According to r2SCAN+U, nickel pyrophosphate (Ni2P2O7) (No. 15) has a formation energy of -2.10 eV/atom.
According to r2SCAN, platinum(II,IV) oxide (Pt3O4) (No. 65) has a formation energy of -0.53 eV/atom. Measurements on Pt3O4 (phase not stated) find a formation enthalpy of -163 kJ/mol (298 K).
At the r2SCAN level, SrCrCoPdP3 (No. 58) shows a formation energy of -0.62 eV/atom.
At the HSE06 level, MnGa(AsO4)2 (C2) shows a formation energy of -1.51 eV/atom.